DFT results

compound; space group; functional; resistivity ρa at T = 300 K [μΩ·cm]; ρc(300 K) [μΩ·cm]
YTiGe; I4/mmm; DFT-PBEsol; 73; 83